DFT results

Ti2VPd [P42/mmc] / DFT-r2SCAN / density of states within about 0.2 eV of the Fermi level 0.958 states/eV per atom
TaMo8 [I4/mmm], under +0.75% shear between [001] and [100] / r²SCAN+D3(BJ)-ATM / density of states within about 0.2 eV of the Fermi level 0.482 states/eV per atom / energy relative to the unstrained cell 0.283 meV/atom / shear stress 0.781 GPa